First-principles data

Crystal, Space group, Case, Method, Remark, Result, observed
WVS4, P-6m2, -, PBE+D3(BJ), -, V/N 17 Å³/atom, -
Hf2Zr2N3, R3m, -, PET-OMAD-S (machine-learned potential), -, V/N 13 Å³/atom, -
GaAl2N3, P6_3mc, +1.8% [1-100]/[0001] shear strain, revPBE+D3(BJ), -, hole eff. mass (directional harmonic avg.) 0.781 mₑ, -
Zr3O, P6_322, [11-20] axis strained uniaxially by -0.5%, MACE-MPA-0 (machine-learned potential), -, energy difference ΔE with respect to the unstrained lattice 0.217 meV per atom; stress along the uniaxial loading direction (positive for tension) -0.751 GPa, -
LiCuIn2Se4, I-4, -, GGA-PBE, without LO-TO splitting, top zone-centre optical mode 337 cm-1, -
SiGe7, P-43m, biaxially strained by -0.5% in the (001) plane, Tersoff (force field), -, V/N 22 Å³/atom, -
Al2Ni3P, R-3m, -, GGA-PBE, -, V/N 12 Å³/atom, -
Nb5TiN6, P-3m1, -, SevenNet-l3i5 (machine-learned potential), without LO-TO splitting, top zone-centre optical mode 584 cm-1, -
NbAl5, P6_322, [0001] axis strained uniaxially by +1.6%, PET-MAD-S 1.6 (machine-learned potential), -, lowest q = 0 optical phonon frequency ν_opt (minus sign if imaginary) 121.0 cm-1, -
InScN2, I-42d, -, r²SCAN, -, hole eff. mass (directional harmonic avg.) 1.633 mₑ, -
CdHgSTe, P3m1, biaxially strained by +2% in the (0001) plane, PET-OMat-S (machine-learned potential), without LO-TO splitting, top zone-centre optical mode 238 cm-1, -
Y3Sc4N7, C2/m, "C2/m ordering, 43% unlike pairs", GGA-PBE, -, heat of formation -1.8 eV per atom, -
VNb2N3, P-6m2, -, GGA-PBEsol, -, V/N 10 Å³/atom, -
SnSi2, Fm-3m, -, GGA-PBEsol, -, V/N 23 Å³/atom, -
Hf6V8Fe8Si7, Fm-3m, -, GGA-PBE, -, V/N 14 Å³/atom, -
B4P3N, P-43m, -, DFT-LDA, without LO-TO splitting, top zone-centre optical mode 886 cm-1, -
PbVO3, P4mm, -, GGA-PBE, doubtful: it includes the strain energy of another functional's geometry, heat of formation -1.8 eV per atom, -
Si3Ge, P-4m2, -, MACE-MPA-0 (machine-learned potential), -, V/N 21 Å³/atom, -
Co3Sn3Si, Cm, biaxially strained by +1% in the (001) plane, GGA-PBEsol, -, electronic density of states near the Fermi level (within about 0.2 eV) 0.625 states/eV per atom; energy difference ΔE with respect to the unstrained lattice 1.707 meV per atom; mean in-plane stress (negative in compression) 1.623 GPa, -
anatase titanium dioxide, -, -, GFN1-xTB (tight binding), doubtful, hole eff. mass (directional harmonic avg.) 1.206 mₑ, "hole mass = 0.8 m_e (anatase, 298 K)"
Si3Ge7, R3m, -, rev-vdW-DF2, -, heat of formation 0.0 eV per atom, -
Pt5Pd3Si8, Pm, external pressure of 1.5 GPa, GGA-PBE, -, calculated energy gap 0.0 eV, -
TiV2NbO8, Cmmm, -, GGA-PBEsol, -, net spin moment 0.2 μ_B/atom, -
CoRh4Al5, P4/m, external pressure of 10 GPa, GGA-PBEsol, -, V/N 12 Å³/atom, -